Simulation summary

We ran RPBE on double hexagonal close-packed lanthanum metal (remark: doubtful) and found that its avg. Fermi velocity v<sub>F</sub> is 2.450 10⁵ m/s.
We ran GLLB-SC on Ga<sub>2</sub>SnO<sub>4</sub> (Ama2) (strained +6.75% in shear between [001] and [100]) and found that its calculated direct gap E<sub>g</sub>,dir is 4.798 eV.
When Al<sub>3</sub>Co<sub>2</sub>Rh (P-3m1) is calculated with PBE, the E<sub>f</sub> is -0.7 eV per atom.
We ran CHGNet 0.3.0 (machine-learned potential) on beta-strontium disilicide (uniaxial strain ε = -1.2% along [001]) and found that its ΔE vs. the undeformed cell is 0.447 meV per atom and its uniaxial stress (tension positive) is -0.417 GPa.
We ran CHGNet 0.3.0 (machine-learned potential) on VTaSe<sub>5</sub> (I4mm) (at 2 GPa) and found that its V/N is 36 Å3/atom.
We ran PBE on Ta3Mn2Ga6 (Pmmn) and found that its maximum site-projected spin moment is 2.280 Bohr magnetons.
When PtCo<sub>7</sub>Fe<sub>2</sub> (P3m1) is calculated with EAM (force field), the V/N is 12 Å3/atom.
When HfPt<sub>6</sub>Si<sub>2</sub> (P-6) (at 9 GPa) is calculated with optB88-vdW, the average DOS within approximately ±0.2 eV of the Fermi level is 0.191 states/eV per atom.